Computed values

| Formula | Symmetry | Case | Functional | Remark | Result |
|---|---|---|---|---|---|
| BaPt₄As₆ | C2/c, no. 15 | mobile electrons | HSE06 with spin–orbit coupling | - | Seebeck coefficient at 600 K (doping 1e+18 per cm³) -490 μV/K; Seebeck coefficient at 600 K (doping 1e+19 per cm³) -301 μV/K; Seebeck coefficient at 600 K (doping 1e+20 per cm³) -129 μV/K; Seebeck coefficient at 600 K (doping 1e+21 per cm³) -44 μV/K |
| NH4La(SO4)2 | P21/m | holes | HSE06 with spin–orbit coupling | The holes are so heavy that they may hop rather than move in bands, which the calculation assumes | Seebeck coefficient at 600 K (doping 1e+18 per cm³) 848 μV/K; Seebeck coefficient at 600 K (doping 1e+19 per cm³) 650 μV/K; Seebeck coefficient at 600 K (doping 1e+20 per cm³) 452 μV/K; Seebeck coefficient at 600 K (doping 1e+21 per cm³) 257 μV/K |
| chernovite (yttrium arsenate) | - | mobile electrons | r2SCAN with spin–orbit coupling | - | Seebeck coefficient at 600 K (doping 1e+18 per cm³) -492 μV/K; Seebeck coefficient at 600 K (doping 1e+19 per cm³) -296 μV/K; Seebeck coefficient at 600 K (doping 1e+20 per cm³) -123 μV/K |
| ordered Mg₀.₅Zn₀.₅Te | R3m, no. 160 | hole-type charge carriers | HSE06 with spin–orbit coupling | - | Seebeck coefficient at 600 K (doping 1e+18 per cm³) 582 μV/K; Seebeck coefficient at 600 K (doping 1e+19 per cm³) 386 μV/K; Seebeck coefficient at 600 K (doping 1e+20 per cm³) 204 μV/K; Seebeck coefficient at 600 K (doping 1e+21 per cm³) 67 μV/K |
| KClO4 | Pnma | holes | r2SCAN with spin–orbit coupling | The holes are so heavy that they may hop rather than move in bands, which the calculation assumes | Seebeck coefficient at 600 K (doping 1e+18 per cm³) 883 μV/K; Seebeck coefficient at 600 K (doping 1e+19 per cm³) 685 μV/K; Seebeck coefficient at 600 K (doping 1e+20 per cm³) 486 μV/K; Seebeck coefficient at 600 K (doping 1e+21 per cm³) 290 μV/K |
| AgNb(PO₄)₂ | C2/m, no. 12 | mobile electrons | HSE06 with spin–orbit coupling | - | Seebeck coefficient at 600 K (doping 1e+18 per cm³) -713 μV/K; Seebeck coefficient at 600 K (doping 1e+19 per cm³) -515 μV/K; Seebeck coefficient at 600 K (doping 1e+20 per cm³) -319 μV/K; Seebeck coefficient at 600 K (doping 1e+21 per cm³) -138 μV/K |
| Ba₂HfS₄ | I4/mmm, no. 139 | hole-type charge carriers | HSE06 with spin–orbit coupling | - | Seebeck coefficient at 600 K (doping 1e+18 per cm³) 724 μV/K; Seebeck coefficient at 600 K (doping 1e+19 per cm³) 526 μV/K; Seebeck coefficient at 600 K (doping 1e+20 per cm³) 332 μV/K; Seebeck coefficient at 600 K (doping 1e+21 per cm³) 161 μV/K |
| Sr₂(CN₂)F₂ | P3̄m1, no. 164 | mobile electrons | HSE06 with spin–orbit coupling | - | Seebeck coefficient at 600 K (doping 1e+18 per cm³) -525 μV/K; Seebeck coefficient at 600 K (doping 1e+19 per cm³) -328 μV/K; Seebeck coefficient at 600 K (doping 1e+20 per cm³) -148 μV/K; Seebeck coefficient at 600 K (doping 1e+21 per cm³) -38 μV/K |